Simulation summary

Within RPBE + defect scattering theory, chlorine at an interstitial site (Cl_i) in intermetallic Al8Mo3 (space group No. 12) (cell with β = 101°) (remark: not checked against measurements; only the initial slope, as a whole at.% may add far less; may not be converged with the cell's size) is found to have a direction-averaged residual resistivity per atomic percent in the dilute limit of 14600 μΩ cm per at.%.